{"compound": "MoCl4/SiH3CH3 thermal ALD process for MoSi2 on Si-terminated hexagonal MoSi2(10-11)", "system": "doses: 10 Pa for 2 s then 100 Pa for 10 s, with 5 s purges", "method": "a mean-field microkinetic model on rev-vdW-DF2 (worse than guessing on published processes)", "remark": "this model missed its lab check; some by-products' volatility is assumed; saturation is unsure, as dense layers rebuild the surface; no growth of MoSi2; that may be false, as this functional puts deposition too far uphill", "net Mo atom uptake per ALD cycle at 100 °C [atoms/nm²]": 0.00, "net Si atom uptake per ALD cycle at 100 °C [atoms/nm²]": 0.00}